According to GGA-PBE, B1 Cl4 K1 (space group Cc, no. 9) has a heat of formation of -1.38 eV atom⁻¹.
According to r2SCAN+rVV10, F1 O10 Sb2 Ta3 (space group R3, no. 146) has a heat of formation of -2.53 eV atom⁻¹.
According to rev-vdW-DF2, rhombohedral CsGeBr₃ (space group R3m, no. 160) has a heat of formation of -1.16 eV atom⁻¹.
According to r²SCAN, Ba2 O11 Rb2 Sr2 W2 (space group C2, no. 5) has a heat of formation of -2.74 eV atom⁻¹.
According to r2SCAN+rVV10, H2 O4 S1 (space group C2/c, no. 15) has a heat of formation of -1.23 eV atom⁻¹. Experimentally, H2 O4 S1 (phase not stated) has a formation enthalpy of -193.1 kcal/mol (from rhombic sulfur and gaseous elements).
At the r2SCAN+rVV10 level, As2 Ge2 Sn5 Te10 (space group Cm, no. 8) shows a heat of formation of -0.14 eV atom⁻¹.
According to r²SCAN, O6 Sr2 U1 Zn1 (space group P2₁/c, no. 14) has a heat of formation of -3.01 eV atom⁻¹.
According to r²SCAN, In1 Rb1 Sc1 Se3 (space group C2/m, no. 12) has a heat of formation of -1.46 eV atom⁻¹.
At the r²SCAN level, Be2 N3 Tc1 (space group P6₃/mmc, no. 194) shows a heat of formation of -0.83 eV atom⁻¹.
At the r²SCAN level, O6 Pb2 Tc1 Ti1 (space group C2/m, no. 12) shows a heat of formation of -2.01 eV atom⁻¹.
At the r2SCANh level, B1 Ba2 H1 N2 (space group Cmcm, no. 63) shows a heat of formation of -1.04 eV atom⁻¹.
According to r²SCAN, KCuFeF6 (space group Cc) has a heat of formation of -2.47 eV atom⁻¹.
At the GGA-PBE level, DyPtAuIn (space group P4/nmm) shows a heat of formation of -0.81 eV atom⁻¹.
According to r²SCAN, LaAgOSe (space group Cmme) has a heat of formation of -2.20 eV atom⁻¹.
According to r2SCAN+rVV10, C1 I2 Sc2 (space group P-3m1, no. 164) has a heat of formation of -1.10 eV atom⁻¹.
At the r2SCAN+rVV10 level, beta-PtI₂ (non-spin-polarized) shows a heat of formation of -0.17 eV atom⁻¹. Experiment gives PtI2 (phase not stated) a formation enthalpy of -16.7 kJ/mol (298 K).